First-principles data

compound, case, functional, remark, result
TiO2 anatase, "(112) film at +2% biaxial strain, space group C2/c", PBEsol, not checked against measurements, "E(strained) − E(stress-free) 19.0 meV per formula unit; average biaxial stress (+ tensile, − compressive) 4.5 GPa"
rutile-structured TiO2 with 1 magnesium substituted for titanium and 1 missing oxygen atom per 8 formula units, "lowest arrangement found, (110) film clamped to the lattice of SnO2, space group P1", r²SCAN+rVV10, not checked against measurements; for one orientation of the dopants, "E(strained) − E(stress-free) 182.6 meV per formula unit; average biaxial stress (+ tensile, − compressive) 12.4 GPa; in-plane lattice-mismatch strain via basal parameter a (negative if compressive) 3.23 %; in-plane misfit strain from the c lattice constant (tensile positive) 7.34 %"
rutile-structured TiO2 with 2 aluminum substituted for titanium and 1 missing oxygen atom per 16 formula units, "lowest arrangement found, (110) film strained 50% of the way to the lattice of RuO2, space group Cm", r²SCAN+rVV10, not checked against measurements; the rutile cell can't hold a distortion that may lower it; for one orientation of the dopants, "E(strained) − E(stress-free) 25.8 meV per formula unit; average biaxial stress (+ tensile, − compressive) 3.7 GPa; in-plane lattice-mismatch strain via basal parameter a (negative if compressive) -1.12 %; in-plane misfit strain from the c lattice constant (tensile positive) 2.81 %"
rutile TiO2 with 1 Ge for Ti in 8 formula units, "(101) film clamped to the lattice of RuO2, space group P-1", LDA, not checked against measurements, "E(strained) − E(stress-free) 8.8 meV per formula unit; average biaxial stress (+ tensile, − compressive) -3.7 GPa; in-plane lattice-mismatch strain via basal parameter a (negative if compressive) -2.26 %; in-plane misfit strain from the c lattice constant (tensile positive) 5.53 %"
rock-salt MgO with 1 Be for Mg in 16 formula units, "(111) film clamped to the lattice of TiN, space group Cm", LDA, not checked against measurements, "E(strained) − E(stress-free) 1.8 meV per formula unit; average biaxial stress (+ tensile, − compressive) 2.5 GPa; applied biaxial strain (positive for tension) 0.66 %"
SrSnO3 (perovskite), "(110) film at +2% biaxial strain, space group Pnma", PBEsol, not checked against measurements, "E(strained) − E(stress-free) 35.8 meV per formula unit; average biaxial stress (+ tensile, − compressive) 4.4 GPa"
cell of 16 MgO formula units in the NaCl structure with 2 Be substituting for Mg, "one quasi-random cell, (001) film at -2% biaxial strain, space group P1", LDA, not checked against measurements, "E(strained) − E(stress-free) 13.7 meV per formula unit; average biaxial stress (+ tensile, − compressive) -6.5 GPa"
rutile TiO2 with 1 Ti replaced by Al and 1 by Ta in a supercell of 8 formula units, "lowest arrangement found, (110) film clamped to the lattice of RuO2, space group Cm", LDA, not checked against measurements; for one orientation of the dopants, "E(strained) − E(stress-free) 86.2 meV per formula unit; average biaxial stress (+ tensile, − compressive) 6.0 GPa; in-plane lattice-mismatch strain via basal parameter a (negative if compressive) -2.65 %; in-plane misfit strain from the c lattice constant (tensile positive) 5.07 %"
rutile TiO2 with 1 Ti replaced by Al and 1 by Ta in a supercell of 8 formula units, "lowest arrangement found, (110) film at +2% biaxial strain, space group P1", r²SCAN+rVV10, not checked against measurements; for one orientation of the dopants, "E(strained) − E(stress-free) 41.4 meV per formula unit; average biaxial stress (+ tensile, − compressive) 9.5 GPa"
rutile TiO2 supercell (8 formula units) with 1 Si substituting for Ti, "(110) film clamped to the lattice of SnO2, space group P1", r²SCAN+rVV10, not checked against measurements; for one orientation of the dopants, "E(strained) − E(stress-free) 321.1 meV per formula unit; average biaxial stress (+ tensile, − compressive) 13.1 GPa; in-plane lattice-mismatch strain via basal parameter a (negative if compressive) 4.58 %; in-plane misfit strain from the c lattice constant (tensile positive) 9.58 %"
r-TiO2 (rutile phase), "(101) film clamped to the lattice of SnO2, space group Pc", LDA, not checked against measurements, "E(strained) − E(stress-free) 134.9 meV per formula unit; average biaxial stress (+ tensile, − compressive) 12.5 GPa; in-plane lattice-mismatch strain via basal parameter a (negative if compressive) 3.80 %; in-plane misfit strain from the c lattice constant (tensile positive) 9.34 %"
rutile TiO2, "(001) film strained 25% of the way to the lattice of IrO2, space group P42/mnm", LDA, not checked against measurements, "E(strained) − E(stress-free) 2.7 meV per formula unit; average biaxial stress (+ tensile, − compressive) -2.5 GPa; applied biaxial strain (positive for tension) -0.61 %"
BaTiO3 (perovskite), "(110) film at +2% biaxial strain, space group Cm", LDA, not checked against measurements, "E(strained) − E(stress-free) 43.8 meV per formula unit; average biaxial stress (+ tensile, − compressive) 5.4 GPa"
SrHfO3 (perovskite), "(001) film at 0% biaxial strain, space group Pnma", LDA, not checked against measurements, "E(strained) − E(stress-free) 0.1 meV per formula unit; average biaxial stress (+ tensile, − compressive) 0.1 GPa"
rutile-structured TiO2 with 2 aluminum substituted for titanium and 1 missing oxygen atom per 16 formula units, "lowest arrangement found, (101) film clamped to the lattice of SnO2, space group P1", PBEsol, not checked against measurements; the rutile cell can't hold a distortion that may lower it; for one orientation of the dopants, "E(strained) − E(stress-free) 122.2 meV per formula unit; average biaxial stress (+ tensile, − compressive) 10.6 GPa; in-plane lattice-mismatch strain via basal parameter a (negative if compressive) 4.13 %; in-plane misfit strain from the c lattice constant (tensile positive) 9.50 %"
rock-salt MgO, "(111) film clamped to the lattice of VN, space group R-3m", LDA, not checked against measurements, "E(strained) − E(stress-free) 40.4 meV per formula unit; average biaxial stress (+ tensile, − compressive) -13.4 GPa; applied biaxial strain (positive for tension) -2.81 %"
Al-doped anatase TiO2 with 2 Al substituting for Ti and 1 oxygen vacancy per 8 formula units, "lowest arrangement found, (101) film at 0% biaxial strain, space group P-1", LDA, not checked against measurements; the anatase cell is partly reconstructed; for one orientation of the dopants; its symmetry isn't settled, "E(strained) − E(stress-free) 0.0 meV per formula unit; average biaxial stress (+ tensile, − compressive) 0.0 GPa"
rutile-structured TiO2 with 2 aluminum substituted for titanium and 1 missing oxygen atom per 8 formula units, "lowest arrangement found, (001) film clamped to the lattice of RuO2, space group Cm", LDA, not checked against measurements, "E(strained) − E(stress-free) 16.5 meV per formula unit; average biaxial stress (+ tensile, − compressive) -5.7 GPa; applied biaxial strain (positive for tension) -1.63 %"
CaHfO3 (perovskite), "(001) film at -2% biaxial strain, space group P21/m", PBEsol, not checked against measurements, "E(strained) − E(stress-free) 54.4 meV per formula unit; average biaxial stress (+ tensile, − compressive) -7.1 GPa"
LaScO3 (perovskite), "(110) film at -2% biaxial strain, space group Pnma", r²SCAN+rVV10, not checked against measurements, "E(strained) − E(stress-free) 30.3 meV per formula unit; average biaxial stress (+ tensile, − compressive) -4.8 GPa"
CaZrO3 (perovskite), "(110) film at -2% biaxial strain, space group Pnma", r²SCAN+rVV10, not checked against measurements, "E(strained) − E(stress-free) 22.1 meV per formula unit; average biaxial stress (+ tensile, − compressive) -3.7 GPa"
RP-phase Sr5Ti4O13, "(001) film at +0.5% biaxial strain, space group Ccc2", r²SCAN+rVV10, not checked against measurements; its symmetry isn't settled, "E(strained) − E(stress-free) 13.8 meV per formula unit; average biaxial stress (+ tensile, − compressive) 1.5 GPa"
Ba-doped SrTiO3 perovskite (1 Ba replacing Sr per 4 f.u.), "(110) film at 0% biaxial strain, space group Pm", r²SCAN+rVV10, not checked against measurements; for one orientation of the dopants, "E(strained) − E(stress-free) 0.0 meV per formula unit; average biaxial stress (+ tensile, − compressive) 0.1 GPa"
rock-salt MgO with 4 Be for Mg in 16 formula units, "one quasi-random cell, (001) film clamped to the lattice of VN, space group P1", PBEsol, not checked against measurements, "E(strained) − E(stress-free) 17.6 meV per formula unit; average biaxial stress (+ tensile, − compressive) -6.7 GPa; applied biaxial strain (positive for tension) -2.41 %"
RP-phase Sr3Ti2O7, "(001) film clamped to the lattice of SrRuO3, space group I4/mmm", PBEsol, not checked against measurements, "E(strained) − E(stress-free) 3.7 meV per formula unit; average biaxial stress (+ tensile, − compressive) 1.1 GPa; applied biaxial strain (positive for tension) 0.35 %"
anatase TiO2, "(001) film clamped to the lattice of CaRuO3, space group I41/amd", PBEsol, not checked against measurements, "E(strained) − E(stress-free) 6.3 meV per formula unit; average biaxial stress (+ tensile, − compressive) 2.9 GPa; applied biaxial strain (positive for tension) 1.03 %"
rutile TiO2 supercell (8 formula units) with 1 Ge substituting for Ti, "(101) film clamped to the lattice of IrO2, space group P-1", LDA, not checked against measurements, "E(strained) − E(stress-free) 5.2 meV per formula unit; average biaxial stress (+ tensile, − compressive) -1.5 GPa; in-plane lattice-mismatch strain via basal parameter a (negative if compressive) -2.05 %; in-plane misfit strain from the c lattice constant (tensile positive) 7.67 %"
perovskite SrZrO3, "(001) film at 0% biaxial strain, space group Pnma", LDA, not checked against measurements, "E(strained) − E(stress-free) 0.2 meV per formula unit; average biaxial stress (+ tensile, − compressive) 0.2 GPa"
CaTiO3 (perovskite), "(110) film at +2% biaxial strain, space group Pna21", PBEsol, not checked against measurements, "E(strained) − E(stress-free) 25.8 meV per formula unit; average biaxial stress (+ tensile, − compressive) 4.1 GPa"
rutile-structured TiO2 with 2 gallium substituted for titanium and 1 missing oxygen atom per 8 formula units, "lowest arrangement found, (110) film at -2% biaxial strain, space group Cm", r²SCAN+rVV10, not checked against measurements; for one orientation of the dopants, "E(strained) − E(stress-free) 43.0 meV per formula unit; average biaxial stress (+ tensile, − compressive) -11.3 GPa"
rutile-structured TiO2 with 2 lanthanum substituted for titanium and 1 missing oxygen atom per 8 formula units, "lowest arrangement found, (110) film at -2% biaxial strain, space group P1", LDA, not checked against measurements; the rutile cell is probably only metastable; the rutile cell is partly reconstructed; for one orientation of the dopants, "E(strained) − E(stress-free) 14.6 meV per formula unit; average biaxial stress (+ tensile, − compressive) -3.2 GPa"
NaCl-type MgO, "(111) film at -2% biaxial strain, space group R-3m", r²SCAN+rVV10, not checked against measurements, "E(strained) − E(stress-free) 20.8 meV per formula unit; average biaxial stress (+ tensile, − compressive) -9.3 GPa"